DFT results

| Crystal | Space group | Theory | Remark | Hole conductivity effective mass (directional harmonic mean) [m0] |
|---|---|---|---|---|
| Tl₂Cu₆Se₃S | Cm | r2SCAN | doubtful | 0.333 |
| Ca₂Zn₂O₂SeTe | P3m1 | r2SCAN | - | 0.324 |
| InSnS₃ | P3̄1m | r2SCAN+D3(BJ) | - | 1.556 |
| GaPbIO6 | P312 | SCAN | - | 0.637 |